First-principles data

compound; symmetry; system; method; remark; optical absorption edge taken at α = 1 μm⁻¹ [eV]
AgTeTl; Pnma, No. 62; gap: HSE06, wavelength: 589, thickness: 500; r²SCAN+rVV10 with independent particles and HSE06's gap, where absorption reaches 1 per μm; by direct transitions alone, 0.23 eV above the indirect gap; 1.31
KTe3Tl; Imm2, No. 44; gap: own, wavelength: 2000, thickness: 500; r²SCAN+rVV10 with independent particles and r²SCAN+rVV10's gap, where absorption reaches 1 per μm; by direct transitions alone, 0.31 eV above the indirect gap; 1.12